Computed values

compound  case  theory  remark  initial-state Ga 1s core-level shift (CLS) from the mean Ga binding energy in the defect-free film [eV]  ΔE$_{B}$(Ga 1s, initial state) with respect to the same site in the defect-free cell [eV]
amorphous oxide with a metal composition of In:Ga:Zn = 5:1:6  Ga atom (bonded to 4 O; 3.98 Å from the defect) at an O vacancy holding two H (charge +2; as one H on metal and a hydroxyl; the missing O was bonded to 2 In and 1 Ga; nearest metals Ga at 1.7 Å, In at 2.1 Å, Zn at 3.2 Å, In at 3.3 Å and Zn at 3.4 Å)  r2SCAN  not checked against measurements; a learned potential made the glass; without the cell's charged background, about 0.2 eV higher per unit of positive charge; with the core hole its sign may differ  0.06  -0.14